Simulation summary

Formula  Space group  Case  Functional  Remark  Defect formation energy [eV]
TaGe2  P3212  V(Ge)× defect, 27-atom simulation cell, Ge-rich chemical potentials  MACE-MPA-0 (machine-learned potential)  -  1.13
FeNi2GeO6  R3  neutral Fe vacancy, 40-atom cell, from the pure elements  PBEsol  -  3.16
VNi6Si  P4/mmm  Ni(Si)× defect, 32-atom supercell, elemental reference states  PBEsol  -  1.69
Ag2SnSb  P21/m  H(i)× defect, 32-atom supercell, elemental reference states  PET-OMat-S (machine-learned potential)  -  0.65
Pb3SSe2  P21/m  V(Pb)× defect (next to 3 S and 3 Se), 24-atom supercell, elemental reference states  WC  doubtful: it includes the strain energy of another functional's geometry  2.38
I  C2  V(I)× defect (site 3 of 4), 24-atom supercell, elemental reference states  optPBE-vdW  doubtful: it includes the strain energy of another functional's geometry  0.64
Sr4YSe5  I4/m  V(Sr)× defect, 30-atom supercell, elemental reference states  PBEsol  -  2.19
VSbO5  C2/c  Cu(i)× defect, 28-atom supercell, elemental reference states  r²SCAN+D3(BJ)-ATM  doubtful: it includes the strain energy of another functional's geometry  0.48
PbC4O4  I41/amd  V(C)× defect (3-fold site), 36-atom supercell, elemental reference states  r²SCAN+rVV10  -  1.64
WMo2S5Te  P3m1  W(Mo)× defect (next to 3 S and 3 Te), 36-atom supercell, elemental reference states  rVV10  -  0.42
CoNi4Si10  C2/m  V(Ni)× defect (site 2 of 2), 45-atom supercell, elemental reference states  HSE06  doubtful: it includes the strain energy of another functional's geometry  2.85
KNa2PO3S  Cm  V(S)× defect, 32-atom supercell, elemental reference states  r²SCAN+rVV10  -  3.50
In3Ga3PSb5  Cm  H(i)× defect, 36-atom supercell, elemental reference states  PBEsol  doubtful: the k-mesh, or the interpolation on it, may be too coarse  0.94
HfSnS2Te2  P-3m1  neutral Te vacancy, 24-atom cell, from the pure elements  rVV10  -  2.93
Ga5Al2N5P2  P1  Ga(Al)× defect (3-fold site), 28-atom supercell, elemental reference states  PET-OMat-S (machine-learned potential)  -  1.42
Zr3S  P1  Ar(i)× defect, 32-atom simulation cell, S-rich chemical potentials  r2SCAN  -  6.63